When polar orthorhombic (Pca21) HfO2 with Ti on 6.25% of the cation sites (clamped to the polar phase's (111) plane at +2% biaxial strain, in its own lowest orientation, one quasi-random Hf30Ti2O64 cell) is calculated with r2SCAN+rVV10, the effective coordination number of titanium is 5.5, the mean bond length around Ti is 1.990 Å, the effective coordination number of hafnium is 6.6, the mean bond length around Hf is 2.135 Å, the effective coordination number of oxygen is 3.3 and the mean bond length around O is 2.124 Å.

We ran r2SCAN+rVV10 on the perovskite phase of BaTiO₃ ((001) film at +2% biaxial strain, space group Amm2) (remark: not checked against measurements) and found that its Ti effective coordination number is 4.8, its largest deviation of Ti from its ideal lattice site is 0.23 Å and its largest deviation of O from its ideal lattice site is 0.05 Å.

We ran r2SCAN+rVV10 on a superlattice of alternating (001) layers of anatase TiO₂ and ZrO₂ (space group C2, fully relaxed cell, 1/1 cation-plane repeat) (remark: not checked against measurements) and found that its Ti effective coordination number is 5.5, its largest deviation of Ti from its ideal lattice site is 0.16 Å and its largest deviation of O from its ideal lattice site is 0.14 Å.

When anatase-type TiO₂ containing 1 oxygen vacancy and 2 Ti-site Al for every 8 formula units (lowest-energy config. found, (001) film, ε_biaxial = -2%, SG P1) is calculated with r2SCAN+rVV10 (remark: not checked against measurements; the anatase cell is partly reconstructed; functionals give different forms of the anatase cell), the Ti effective coordination number is 5.6, the largest deviation of Ti from its ideal lattice site is 0.64 Å and the largest deviation of O from its ideal lattice site is 1.21 Å.

We ran r2SCAN+rVV10 on a rutile TiO₂/HfO₂ (001) superlattice (1 and 3 cation planes in turn, stress-free, space group Cmmm) (remark: not checked against measurements) and found that its Ti effective coordination number is 6, its largest deviation of Ti from its ideal lattice site is 0.00 Å and its largest deviation of O from its ideal lattice site is 0.08 Å.

We ran r2SCAN+rVV10 on (Ge, Ti)-codoped t-Hf₀.₅Zr₀.₅O₂ (P42/nmc) with dopants on 3.12% and 3.12% of cation sites, respectively (stress-free, Hf₁₅Zr₁₅GeTiO₆₄ SQS supercell, one configuration) and found that its effective coordination number of titanium is 4.6, its mean bond length around Ti is 1.915 Å, its effective coordination number of oxygen is 3.1 and its mean bond length around O is 2.107 Å.

When the perovskite phase of SrTiO₃ ((001) film at +3% biaxial strain, space group Ima2) is calculated with r2SCAN+rVV10 (remark: not checked against measurements), the Ti effective coordination number is 5.2, the largest deviation of Ti from its ideal lattice site is 0.20 Å and the largest deviation of O from its ideal lattice site is 0.19 Å.

We ran r2SCAN+rVV10 on tetragonal (P42/nmc) Hf₀.₅Zr₀.₅O₂ doped with 6.25 at.% Ti (cation basis) (coherent with the (001) plane of the polar phase at -3% biaxial strain, in its own most stable orientation, one SQS supercell (Hf₁₅Zr₁₅Ti₂O₆₄)) and found that its effective coordination number of titanium is 4.3, its mean bond length around Ti is 1.877 Å, its effective coordination number of hafnium is 6.3, its mean bond length around Hf is 2.103 Å, its effective coordination number of zirconium is 6.5 and its mean bond length around Zr is 2.129 Å.

When rutile TiO₂ with 1 Al_Ti and 1 H_i per 8-f.u. cell (lowest-energy config. found, (001) film, ε_biaxial = -2%, SG P1) is calculated with r2SCAN+rVV10 (remark: not checked against measurements), the Ti effective coordination number is 5.8, the largest deviation of Ti from its ideal lattice site is 0.22 Å, the largest deviation of O from its ideal lattice site is 0.24 Å, the mean bond distance around H is 0.984 Å, the shortest H–ligand distance is 0.984 Å and the H effective coordination number is 1.

We ran r2SCAN+rVV10 on rutile-type TiO₂ with 2 substitutional Al on the Ti sublattice and 1 vacancy on the O sublattice per 16-formula-unit cell (lowest arrangement found, (101) film strained 50% of the way to the lattice of IrO2, space group Cm) (remark: not checked against measurements; the rutile cell can't hold a distortion that may lower it; functionals give different space groups; for one orientation of the dopants) and found that its Ti effective coordination number is 5.6, its largest deviation of Ti from its ideal lattice site is 0.39 Å and its largest deviation of O from its ideal lattice site is 0.18 Å.

We ran r2SCAN+rVV10 on rutile-type TiO₂ with 1 substitutional Mg on the Ti sublattice and 1 vacancy on the O sublattice per 8-formula-unit cell (most stable candidate in the search, (101) layer of P1 symmetry locked in plane to the MoO₂ lattice) (remark: not checked against measurements; for one orientation of the dopants) and found that its Ti effective coordination number is 5.1, its largest deviation of Ti from its ideal lattice site is 0.44 Å and its largest deviation of O from its ideal lattice site is 0.19 Å.

When rutile-type TiO₂ with 2 substitutional Al on the Ti sublattice and 1 vacancy on the O sublattice per 16-formula-unit cell (lowest-energy config. found, (101) film, ε_biaxial = -2%, SG P1) is calculated with r2SCAN+rVV10 (remark: not checked against measurements; the rutile cell can't hold a distortion that may lower it; for one orientation of the dopants), the Ti effective coordination number is 5.6, the largest deviation of Ti from its ideal lattice site is 0.42 Å and the largest deviation of O from its ideal lattice site is 0.20 Å.